Simulation summary

Compound & Space group & Case & Theory & Remark & Result \\
\hline
V$_2$Ru$_3$Ir$_3$ & P-6m2 & - & HSE & - & D(E) averaged from about 0.4 eV below to about 0.4 eV above E$_F$ 0.785 states/eV per atom \\
BaV$_3$O$_8$ & P2$_1$/m & substitutional sulfur on the oxygen site ($\mathrm{S_{O}}$) (site 3 of 6), on 1 of 32 sublattice sites & HSE & doubtful & computed largest gap near E$_F$ 2.747 eV \\
YSc$_2$N$_3$ (100) & Pmmn & film thickness 9.7 Å & GGA-PBEsol & - & ionization potential (IP) 3.0 eV \\
Cu3AsS4 & I-42m & Pd substituting for Cu (site 1 of 2), 1 in 15 & r²SCAN+rVV10 & - & D(E) averaged from about 0.4 eV below to about 0.4 eV above E$_F$ 0.247 states/eV per atom \\